formula  space group  case  theory  remark  result
Ge(100)-(2×1) surface made up of H–Ge–Ge–OH dimers with all OH groups on one side of the row  -  band of the rock of CH3 bonded to N (the higher in wavenumber of 2 such; 3 modes per cell) at the reacting site after the step O-H* + Hf(NEtMe)4 → O-Hf(NEtMe)3* + HNEtMe, 1.3 nm² cell  r2SCAN+rVV10  the product may have lower forms  harmonic wavenumber of the band's lowest mode 1230 cm-1; harmonic wavenumber of the band's highest mode 1255 cm-1
Al2La  Fd-3m  Al on La's site  RPBE + dilute-defect thermodynamics  not checked against measurements  effective (Arrhenius) formation energy at 300 °C (stoichiometric crystal) 1.55 eV; effective (Arrhenius) formation energy at 300 °C (0.2 at.% excess Al) 0.00 eV; effective (Arrhenius) formation energy at 300 °C (0.2 at.% excess La) 3.30 eV